{"formula": "single adatom of Co on Cu(100) with one quarter of its top-layer sites taken by Si", "xc": "RPBE", "remark": "not checked against measurements; the adatom is metastable, as it's lower once it enters or rearranges the surface; the added element's arrangement is assumed", "hopping diffusion barrier in the easiest direction [eV]": 1.078, "barrier for exchange with a surface atom [eV]": 0.045}